DFT results

r²SCAN predicts that LaPO (Cmcm) has a density of 5.41 g/cm³, a decomposition energy (negative if stable) of 17 meV per atom, a crystal binding energy relative to isolated atoms of 5.93 eV per atom and an electronic density of states at the Fermi level N(EF) of 0.17 per eV per atom.
r²SCAN predicts that GaAl2P3 (Cc) has a density of 2.93 g/cm³, a decomposition energy (negative if stable) of 3 meV per atom and a crystal binding energy relative to isolated atoms of 4.03 eV per atom.
r²SCAN gives orthorhombic TiFe5 (Cmmm) a density of 7.44 g/cm³, a decomposition energy (negative if stable) of 31 meV per atom, a crystal binding energy relative to isolated atoms of 4.75 eV per atom and an electronic density of states at the Fermi level N(EF) of 0.65 per eV per atom.
r²SCAN predicts that cubic BaSrInSbO6 (F-43m) has a density of 6.66 g/cm³, a decomposition energy (negative if stable) of 25 meV per atom and a crystal binding energy relative to isolated atoms of 4.95 eV per atom.
r²SCAN predicts that orthorhombic SmIr2B2 (Fddd) has a density of 12.48 g/cm³, a decomposition energy (negative if stable) of -48 meV per atom and an electronic density of states at the Fermi level N(EF) of 0.40 per eV per atom.
r²SCAN predicts that tetragonal TaAl2 (I41/amd) has a density of 8.16 g/cm³, a decomposition energy (negative if stable) of 87 meV per atom, a crystal binding energy relative to isolated atoms of 5.32 eV per atom and an electronic density of states at the Fermi level N(EF) of 0.31 per eV per atom.
r2SCAN+rVV10 gives orthorhombic Y2MgTe (Cmcm) a density of 4.74 g/cm³, a decomposition energy (negative if stable) of 59 meV per atom, a crystal binding energy relative to isolated atoms of 4.04 eV per atom and an electronic density of states at the Fermi level N(EF) of 0.67 per eV per atom.
r²SCAN gives CdAu4Ge2S7 (Cc) a density of 6.51 g/cm³, a decomposition energy (negative if stable) of 101 meV per atom and a crystal binding energy relative to isolated atoms of 3.32 eV per atom.
r²SCAN predicts that Mg3WO6 (R-3) has a density of 5.38 g/cm³, a decomposition energy (negative if stable) of 33 meV per atom and a crystal binding energy relative to isolated atoms of 5.76 eV per atom.
r2SCAN+rVV10 gives luzonite Cu3AsS4 a density of 4.57 g/cm³, a crystal binding energy relative to isolated atoms of 3.76 eV per atom and an electronic density of states at the Fermi level N(EF) of 0.03 per eV per atom. In the lab, it shows a density of 4.4 g/cm³ (luzonite, specific gravity of mineral).
r2SCAN0 predicts that triclinic NaBa3Mg8(PO4)8 (P-1) has a density of 2.96 g/cm³ and a decomposition energy (negative if stable) of 79 meV per atom.
rev-vdW-DF2 gives Ni(ClO4)2 (R-3) a density of 3.01 g/cm³ and a decomposition energy (negative if stable) of 281 meV per atom.